PET-MAD-S 1.6+D3(BJ) (machine-learned potential) predicts that InGaSb2 [P3m1] (-1% uniaxial strain along [1-100]) has a strain energy of 0.640 meV/atom and an axial stress under uniaxial loading (tensile positive) of -0.658 GPa.
PET-OMat-S (machine-learned potential) predicts that MnFeSe2 [#164] (ε_[0001] = -2.4%, uniaxial) has a strain energy of 4.465 meV/atom and an axial stress under uniaxial loading (tensile positive) of -3.730 GPa.
PBE+D3 predicts that zinc-blende aluminium phosphide [#216] (shear strain of +2.25% between the [110] and [001] directions) (remark: doubtful: it includes the strain energy of another functional's geometry) has a strain energy of 2.056 meV/atom.
LDA predicts that zinc-blende gallium(III) nitride [#216] (ε_[111] = +2.25%, uniaxial) has a strain energy of 6.362 meV/atom and an axial stress under uniaxial loading (tensile positive) of 8.253 GPa.
Tersoff (force field) predicts that carborundum [#44] (biaxially strained by -3% in the (001) plane) (remark: doubtful: it relaxed to a cell whose proportions differ from the given one's by over 8%) has a strain energy of 105.5 meV/atom and a half-trace of the in-plane stress tensor (compression negative) of -46.41 GPa.
PET-OMat-S (machine-learned potential) predicts that Sn3Si [P3m1] (-2.25% uniaxial strain along [0001], other dimensions held) has a strain energy of 4.573 meV/atom and an axial stress under uniaxial loading (tensile positive) of -2.072 GPa.
PET-OMAD-S (machine-learned potential) gives ordered ZnSe0.8Te0.2 [#119] (shear strain of +3% between the [110] and [001] directions) a strain energy of 2.442 meV/atom and a shear stress τ of 1.105 GPa.
rigid-ion Morse (force field) gives ordered Ba0.5Ca0.5TiO3 [#123] (ε_[100] = +1.5%, uniaxial) a strain energy of 1.245 meV/atom and an axial stress under uniaxial loading (tensile positive) of 2.157 GPa.
SevenNet-l3i5 (machine-learned potential) gives zinc germanium dinitride [#160] (shear strain of +1.5% between the [11-20] and [1-100] directions) a strain energy of 0.656 meV/atom and a shear stress τ of 1.176 GPa.
EAM (force field) gives L10 NiFe [#123] (shear strain of +5.4% between the [110] and [001] directions) a strain energy of 31.02 meV/atom and a shear stress τ of 17.59 GPa.
SevenNet-l3i5 (machine-learned potential) predicts that hexagonal MnNiGe [P63/mmc] (-3% biaxial strain in the (0001) plane) has a strain energy of 28.55 meV/atom and a half-trace of the in-plane stress tensor (compression negative) of -12.87 GPa.
PET-MAD-S 1.6 (machine-learned potential) gives ordered Ba0.5Sr0.5TaO3 [#123] (ε_[100] = -0.8%, uniaxial) a strain energy of 0.993 meV/atom and an axial stress under uniaxial loading (tensile positive) of -2.976 GPa.
GFN1-xTB (tight binding) gives InGa3P3As [Cm] (-3% biaxial strain in the (001) plane, other dimensions held) a strain energy of 22.41 meV/atom and a half-trace of the in-plane stress tensor (compression negative) of -5.470 GPa.
r2SCAN predicts that zirconium orthogermanate [#166] (shear strain of +3.6% between the [1-100] and [0001] directions) has a strain energy of 1.633 meV/atom and a shear stress τ of 0.559 GPa.
LDA predicts that ordered Cd0.5Zn0.5Se [#160] (biaxially strained by +1% in the (0001) plane) has a strain energy of 1.421 meV/atom and a half-trace of the in-plane stress tensor (compression negative) of 1.046 GPa.
PET-OMAD-S (machine-learned potential) gives TaRuCoAl [#99] (biaxially strained by -0.75% in the (001) plane) a strain energy of 1.817 meV/atom and a half-trace of the in-plane stress tensor (compression negative) of -2.915 GPa.
GFN1-xTB (tight binding) predicts that ordered Ge0.125Si0.875 [#215] (-2.25% biaxial strain in (001), no Poisson relaxation) has a strain energy of 14.20 meV/atom and a half-trace of the in-plane stress tensor (compression negative) of -4.819 GPa.
PBE predicts that Al2GeSiO7 [#8] (biaxially strained by +1% in the (001) plane) has a strain energy of 1.614 meV/atom and a half-trace of the in-plane stress tensor (compression negative) of 2.372 GPa.
LDA gives NaO4I [#88] (ε_[110] = +1.2%, uniaxial) a strain energy of 0.336 meV/atom and an axial stress under uniaxial loading (tensile positive) of 0.640 GPa.
SevenNet-l3i5 (machine-learned potential) gives a two-dimensional crystal of MnBi2Te4 (+1.5% equibiaxial in-plane strain) a strain energy of 1.902 meV/atom and an average in-plane stress (tensile positive) of 0.868 N/m.
rigid-ion Morse (force field) gives lithium metatitanate [#15] (biaxially strained by -1.6% in the (001) plane) a strain energy of 4.032 meV/atom and a half-trace of the in-plane stress tensor (compression negative) of -4.676 GPa.
PBE+D3(BJ) predicts that ordered In0.75Ga0.25Se0.75S0.25 [#156] (biaxially strained by +1.5% in the (0001) plane) has a strain energy of 3.106 meV/atom and a half-trace of the in-plane stress tensor (compression negative) of 1.206 GPa.
PBE+D3(BJ) gives antimony(III) sulfide [#62] (ε_[010] = -1.5%, uniaxial) a strain energy of 1.376 meV/atom and an axial stress under uniaxial loading (tensile positive) of -1.258 GPa.
r2SCAN gives ZnHgSSe [Pmm2] (-1.5% biaxial strain in the (001) plane) a strain energy of 2.187 meV/atom and a half-trace of the in-plane stress tensor (compression negative) of -0.949 GPa.
PET-OMAD-S (machine-learned potential) gives Li2HfMoO6 [#5] (biaxially strained by -2.4% in the (010) plane) a strain energy of 5.676 meV/atom and a half-trace of the in-plane stress tensor (compression negative) of -3.352 GPa.
PBEsol gives ZrTi3O8 [Pm] (+1% uniaxial strain along [100]) a strain energy of 0.199 meV/atom and an axial stress under uniaxial loading (tensile positive) of 0.443 GPa.
PET-MAD-S 1.6 (machine-learned potential) predicts that w-aluminium nitride (ε_[11-20] = -2.4%, uniaxial) has a strain energy of 6.370 meV/atom and an axial stress under uniaxial loading (tensile positive) of -8.408 GPa.
PBE predicts that HfSiC2 [#160] (biaxially strained by +0.75% in the (0001) plane) has a strain energy of 1.486 meV/atom and a half-trace of the in-plane stress tensor (compression negative) of 2.359 GPa.
r2SCAN+rVV10 gives ordered WSe1.5S0.5 [#8] (+2.4% biaxial strain in (001), no Poisson relaxation) a strain energy of 17.77 meV/atom and a half-trace of the in-plane stress tensor (compression negative) of 5.687 GPa.
TPSS predicts that HfTeF2 [#123] (biaxially strained by +1% in the (001) plane) has a strain energy of 2.291 meV/atom and a half-trace of the in-plane stress tensor (compression negative) of 2.135 GPa.
PBE+D3(BJ) predicts that ordered Sb2S0.5SeTe1.5 [#8] (+2% biaxial strain in (001), no Poisson relaxation) has a strain energy of 5.646 meV/atom and a half-trace of the in-plane stress tensor (compression negative) of 1.520 GPa.
PBE+D3(BJ) predicts that cotunnite-type calcium dihydride [#62] (biaxially strained by -1.6% in the (010) plane) has a strain energy of 1.926 meV/atom and a half-trace of the in-plane stress tensor (compression negative) of -1.710 GPa.